Simulation summary

According to r²SCAN, zinc blende AlN doped with 33.3% Sc on the cation sites (stress-free, one quasi-random Al32Sc16N48 cell) (remark: not checked against measurements) has a relative energy (wurtzite phase = 0) of 102.1 meV per formula unit.
At the r2SCAN on r2SCAN+rVV10 geometries level, a C atom (in a molecule with no bond to the surface; bonded to 2 H and 2 C; one of 2 alike) of intact adsorbed BuNH2 on low-cristobalite SiO2 (101) facet terminated by single silanols at 4.9/nm² (coverage 0.61 per nm²) shows a net Bader charge of the carbon atom in the ground state of 0.07 e, a Bader charge of C with the core hole (hole charge included) of -1.07 e, a Bader electrons gained by the adsorbate upon core-hole creation (overestimates the charge transfer) of 0.05 and a CLS_max − CLS_min for C 1s over like atoms (initial state) of 0.13 eV.
According to r²SCAN, an O atom (of a hydroxyl; neighbours Zn at 2.01 Å (which has 4 O), In at 2.29 Å (6 O), In at 2.40 Å (5 O); H at 0.993 Å; 0.99 Å from the defect) at interstitial H (charge +1; as a hydroxyl; nearest metals Zn at 2.3 Å, Zn at 2.3 Å, In at 2.6 Å, Ga at 2.8 Å and In at 3.0 Å) in amorphous multicomponent oxide with In, Ga and Zn cations in a mole ratio of 2:1:1 (remark: not checked against measurements; a learned potential made the glass; without the cell's charged background, about 0.2 eV higher per unit of positive charge; with the core hole its sign may differ) has an O 1s XPS binding energy shift (initial-state approximation) referenced to the mean of all O sites in the defect-free film of 1.18 eV and an initial-state O 1s core-level binding energy shift relative to the same atom in the defect-free structure of 0.96 eV.
At the LAK on r2SCAN geometries level, an O atom (bonded to 2 In and 2 Zn at 1.99 to 2.24 Å) in amorphous InGaZnO4 of low density (4.75 g/cm³) (defect-free, quenched sample 7) (remark: such values missed their lab check; a learned potential made the glass; the sign means little, as η is near 1) shows a C_Q (e²qQ/h) of ¹⁷O of 1.28 MHz.
According to r2SCAN + defect scattering theory, a hydrogen interstitial (H_i) in orthorhombic TiSi2 (titanium disilicide) (Fddd, orthorhombic) (with a the shortest axis and c the longest) (remark: not checked against measurements) has an orientationally averaged specific residual resistivity (dilute limit) of 1.13 μΩ cm per at.%, an a-axis residual resistivity per atomic percent in the dilute limit of 1.11 μΩ cm per at.%, a b-axis residual resistivity per atomic percent in the dilute limit of 1.21 μΩ cm per at.% and a c-axis residual resistivity per atomic percent in the dilute limit of 1.08 μΩ cm per at.%.
According to HSE06, t-ZrO2:Y (P42/nmc) with 12.5% Y on the cation sublattice and 3.12% charge-compensating V_O on the O sublattice (stress-free, one quasi-random Zr28Y4O62 cell) (remark: not checked against measurements) has a theoretical band gap Eg (counting any defect levels) of 5.59 eV.
According to scalar-relativistic LDA, a single gas-phase pair of neutral B and W atoms (lowest electronic state found, relative to the separate atoms) (remark: not checked against measurements; lacks spin-orbit coupling, which matters here) has an interaction energy ΔE_int at 1.3 Å of 4.743 eV, an interaction energy ΔE_int at 1.4 Å of 0.752 eV, an interaction energy ΔE_int at 1.5 Å of -1.634 eV, an interaction energy ΔE_int at 1.6 Å of -2.830 eV and an interaction energy ΔE_int at 1.8 Å of -3.987 eV.
According to HSE06 ΔSCF on r2SCAN+rVV10 geometries, a C atom (in C7H12HfNO; bonded to 3 H and N; one of 2 alike) of the adsorbed product of the step O-Hf(C5H5)(NMe2)2* + H2O → O-Hf(C5H5)(NMe2)(OH)* + HNMe2 (earlier: HfCp(NMe2)3 binds at O-H and loses NMe2 as HNMe2) on surface-hydroxylated m-HfO2(-111) (2.3 OH_t and 2.3 OH_br per nm²) (coverage 0.76 per nm²) (remark: its lab check passed, but had no case like this; the product may have lower forms) has a C 1s core-level binding energy (CLBE, from the surface's pre-adsorption vacuum level, aligned to one measured peak) of 290.20 eV.
At the r2SCAN+rVV10 level, tricarbonyl(trimethylenemethane)ruthenium adsorbed on a full inhibitor layer of methanesulfonic acid (bound by MeSO3H + NH2* → CH3SO3* + NH3; 3.4 per nm²) on a-Si3N4 with 4.3 NH2/nm² and 4.3 NH/nm² (1.16 nm² cell) (remark: not checked against measurements; one patch of a glass that a learned potential made; the slab has a lower form) shows a molecular adsorption energy (negative if bound) of -0.68 eV.
According to RPBE, Ag/Co(0001) (single adatom) has a shortest interatomic distance to Co at the equilibrium adsorption site (lowest in energy) of 2.66 Å, an adsorption height at the most stable site, measured from the clean surface's topmost atom of 2.22 Å, a Bader charge in the ground-state adsorption site of -0.01 e, an adatom spin moment magnitude (Hirshfeld) at the preferred adsorption site of 0.00 μ_B and a ΔE_hcp-fcc of -0.005 eV.
At the r²SCAN level, silicon at the gallium position (Si_Ga) in zincblende gallium(III) arsenide (F-43m, cubic) (in its lowest form at each charge) shows a one third of the trace of the isotropic elastic dipole tensor, Tr(P)/3, in the +1 charge state with the Fermi energy at the valence-band edge (positive if the defect expands the lattice) of -0.8 eV.
At the transition-state theory on ωB97M-V//r2SCAN+rVV10 level, the reaction NH3(g) + CH3* → NH2* + CH4(g) (exchange with a surface group; the molecule's H atom bonds to the surface group's C atom, and the rest of the molecule stays on the surface) at a surface Ga atom on otherwise H-terminated GaN(0001) with one Al atom substituted at the nearest equivalent top-layer site not bonded to the reaction site (H on three top atoms in four, a neighbouring Ga bears H, 1.05 nm² cell) (remark: not checked against measurements) shows a lg(r/s⁻¹) per free surface site, gas → TS, 1 Torr, 700 °C of 3.5, a lg(r/s⁻¹) per free surface site, gas → TS, 1 Torr, 900 °C of 3.3, a lg(r/s⁻¹) per free surface site, gas → TS, 1 Torr, 1100 °C of 3.2, a log10 of the rate coefficient in s⁻¹ for crossing the barrier out of the adsorbed state at 700 °C of 4.8, a log10 of the rate coefficient in s⁻¹ for crossing the barrier out of the adsorbed state at 900 °C of 6.2 and a log10 of the rate coefficient in s⁻¹ for crossing the barrier out of the adsorbed state at 1100 °C of 7.2.
According to RPBE//rev-vdW-DF2, Ir(CH2CHCH2)* → Ir* + CH2CHCH2* on the Ir(111) surface (remark: this method puts whole depositions too far uphill) has a reaction energy at infinite separation of the adsorbed species of 1.06 eV.
According to DD-RSH-CAM, a substitutional potassium atom (K_Si) in diamond cubic silicon has a dNN(K–Si) at q = +1 of 2.99 Å, a K dopant offset from the lattice site at q = +1 of 0.75 Å, a dNN(K–Si) at q = 0 of 2.78 Å, a K dopant offset from the lattice site at q = 0 of 1.27 Å, a dNN(K–Si) at q = -1 of 2.77 Å and a K dopant offset from the lattice site at q = -1 of 1.30 Å.
At the r²SCAN level, an O atom (bonded to 1 Ga and 3 Zn; 3.95 Å from the defect) at interstitial H (charge -1; as a hydroxyl; nearest metals Ga at 2.3 Å, Zn at 2.4 Å, Zn at 2.5 Å, Zn at 2.5 Å and In at 3.1 Å) in amorphous multicomponent oxide with In, Ga and Zn cations in a mole ratio of 1:1:2 (remark: not checked against measurements; a learned potential made the glass; it may ionize in a larger cell; metals trap two of the electrons, and in HSE06 such forms are almost never as stable as charge +1; without the cell's charged background, about 0.2 eV higher per unit of positive charge; with the core hole its sign may differ) shows an O 1s XPS binding energy shift (initial-state approximation) referenced to the mean of all O sites in the defect-free film of -0.04 eV and an initial-state O 1s core-level binding energy shift relative to the same atom in the defect-free structure of 0.14 eV.
According to HSE06 ΔSCF, a C atom (bonded to 3 Si at 1.88 Å; 0.0 Å from the defect's centre; 0.4 Å into the amorphous SiO2 from the interface at the Si face (0001) of 4H-SiC) at a C dangling bond (backed by three Si, a C adatom on the hollow site) (charge -1; 0.4 Å into the amorphous SiO2 from the interface at the Si face (0001) of 4H-SiC) in a stack of SiO2/4H-SiC (polar faces, model 4) (remark: atoms' shifts narrowly missed their lab check; one small model of the interface; includes this model's interface dipole) has a C 1s binding energy minus its average over interior sites of the 4H-SiC without the defect of -1.93 eV.
According to HSE06 on r2SCAN geometries, an O atom (bonded to 1 In and 2 Ga; 3.66 Å from the defect) at interstitial H (charge -1; as a hydroxyl; nearest metals Ga at 2.4 Å, Zn at 2.6 Å, Zn at 2.6 Å, In at 2.8 Å and Ga at 2.9 Å) in amorphous multicomponent oxide with In, Ga and Zn cations in a mole ratio of 2:2:1 (remark: such values missed their lab check; a learned potential made the glass; it may ionize in a larger cell; metals trap two of the electrons, and in HSE06 such forms are almost never as stable as charge +1) has a C_Q (e²qQ/h) of ¹⁷O of 3.88 MHz.
According to r²SCAN, (Ca, Ta)-codoped w-AlN with Ca on 8.33% and Ta on 4.17% of cation sites (stress-free, one quasi-random Al42Ca4Ta2N48 cell) (remark: the same calculation in r2SCAN+rVV10 missed its lab check) has a square of the thickness-mode electromechanical coupling factor kt of 8.8 %.
According to scalar-relativistic r2SCAN, an isolated pair of neutral N and Si atoms (lowest electronic state found, positive if the Si end is positive) has an electric dipole moment μ(r = 0.1 Å) of 4.47 D, an electric dipole moment μ(r = 0.125 Å) of 4.45 D, an electric dipole moment μ(r = 0.2 Å) of -2.15 D, an electric dipole moment μ(r = 0.25 Å) of -2.03 D, an electric dipole moment μ(r = 0.3 Å) of -2.03 D and an electric dipole moment μ(r = 0.35 Å) of -2.30 D.
According to r2SCAN+rVV10, a perovskite (CaTiO3)_8 cell with N occupying 2 of the O positions and 1 more left vacant (lowest arrangement found, stress-free, space group P1) (remark: not checked against measurements) has a VBM N fraction of 0.45, a VBM O fraction of 0.41, a VBM Ti fraction of 0.10 and a CBM Ti fraction of 0.95.
According to r2SCAN+rVV10, the band of the symmetric C-H stretch of CH3 bonded to C (one mode per cell) at the reacting site after the step EtSH → SEt* + H* (EtSH dissociates at a bond to H) on clean Cu(111) surface (0.9 nm² cell) (remark: not checked against measurements; the product may have lower forms) has an out-of-plane IR intensity per cell of 0.2 km/mol.
At the r2SCAN-D4/SMD//B3LYP-D4 level, the aqueous cleavage of the Si-N bond of Si(OH)2-NH in the ring Si(OH)2NH(SiH2NH) (a cluster model of silicon nitride) by HF2⁻ (3 further explicit waters, etchant at 1 mol/L, associative path) (remark: this method missed its lab check; ωB97M-V's Si-N barriers are far below those from measured etch rates) shows a Δ‡G at 25 °C (greatest increase from the reactants or any preceding local minimum) of 31.8 kJ mol⁻¹ and a base-10 logarithm of the per-bond Eyring rate in s⁻¹ at 25 °C and an etchant concentration of 1 mol L⁻¹ of 7.2.
At the PBEsol level, yttrium at the cobalt position (Y_Co) in B20 cobalt monosilicide (P2_13, cubic) (remark: not checked against measurements) shows a P_min, lowest principal value of the elastic dipole tensor Pij (P > 0 for expansion) of 28.3 eV, a median of the three elastic dipole tensor eigenvalues (positive when the crystal tends to expand) of 28.3 eV and a largest principal value of the elastic dipole tensor (positive for lattice expansion) of 32.2 eV.
According to HSE06-D3//r2SCAN+rVV10, F2 on clean InP(110) (coverage 0.68 per nm², reacted: split into F (on P) and F (on In), 1 F-F bond opened) (remark: the same calculation in r2SCAN+rVV10 missed its lab check) has an adsorption energy with surface reaction, referenced to the gas-phase molecule (exothermic negative) of -6.14 eV.
At the detailed balance with unit sticking on r2SCAN+rVV10//rev-vdW-DF2 level, SiO* on Rh(211) (remark: the same calculation in rev-vdW-DF2 missed its lab check on binding energies; the slab's lower magnetic state isn't used) shows a log10 of the desorption rate constant in s⁻¹ at 200 °C of -31.8, a log10 of the desorption rate constant in s⁻¹ at 300 °C of -23.4 and a log10 of the desorption rate constant in s⁻¹ at 400 °C of -17.5.
At the r2SCAN+rVV10 on rescaled rev-vdW-DF2 geometries level, Hf in place of one Rh atom 0.8 Å below the Si-terminated MnP-type RhSi(011) surface (axes b < a < c) (remark: the same calculation in rev-vdW-DF2 missed its lab check on pure metals; metastable, as a structure with a displaced host atom lies lower) shows a substitution energy of Hf for Rh relative to bulk Hf and bulk Rh of 1.41 eV and an E_segr from a like site at 3.3 Å depth to this site (negative if exothermic) of 0.19 eV.
According to r2SCAN+rVV10, the reaction HfCp(OMe)3 → C8H13HfO3* + H* (by C-H scission; HfCp(OMe)3 = (cyclopentadienyl)trimethoxohafnium) at a full inhibitor layer of butanethiol (bound by BuSH → C4H9S* + ½ H2; 5.7 per nm²), less one molecule per cell, on clean Ru(0001) surface (1.57 nm² cell) (remark: not checked against measurements) has a final-state energy with products adsorbed, relative to reactants at infinite separation of -0.14 eV.
At the PBEsol + defect scattering theory level, P on Si's site in Ni2Si (Pnma) (remark: not checked against measurements) shows an orientationally averaged specific residual resistivity (dilute limit) of 3.84 μΩ cm per at.%.
At the transition-state theory on HSE06-D3(BJ)//r2SCAN+rVV10 level, the reaction O-H* + HfCp(OMe)3 → O-Hf(C5H5)(OMe)2* + MeOH (HfCp(OMe)3 = (cyclopentadienyl)trimethoxohafnium) on native cobalt oxide, modelled as wurtzite CoO(0001) with 5.7 bridging OH/nm² (1.40 nm² cell, gas at 10 Pa) (remark: r2SCAN+rVV10 missed its lab check on sticking probabilities; includes a rearrangement of the surface) shows a log10(net TOF / s⁻¹) at 150 °C, without competing reactions of 4.1, a log10(net TOF / s⁻¹) at 250 °C, without competing reactions of 4.1, a log10(net TOF / s⁻¹) at 350 °C, without competing reactions of 4.1 and a log10(net TOF / s⁻¹) at 450 °C, without competing reactions of 4.0.
According to r²SCAN, the Σ83 (992)[1-10] symmetric tilt grain boundary in bcc Mo has a shortest molybdenum-molybdenum distance of 2.39 Å.
According to ωB97M-V//ωB97X-D3(BJ), the gas-phase reaction HfCpCl3 + Si(OH)2(OSiH3)2 → Hf(OSi(OH)(OSiH3)2)Cl3 + CpH (second reactant: a molecular model of a geminal silanol; surface modeled: silica) (remark: another of the model's groups binds in the highest saddle, which may lie too low) has an Eckart tunneling correction factor for the highest transition state at 100 °C of 3.4, an Eckart tunneling correction factor for the highest transition state at 200 °C of 2.1, an Eckart tunneling correction factor for the highest transition state at 300 °C of 1.7 and an Eckart tunneling correction factor for the highest transition state at 400 °C of 1.4.
According to ωB97M-V//ωB97X-D3(BJ), the gas-phase dissociation SnCl3(OEt)⁻ → SnCl2(OEt)⁻ + Cl (remark: not checked against measurements) has a dissociation energy at 0 K of 1.99 eV.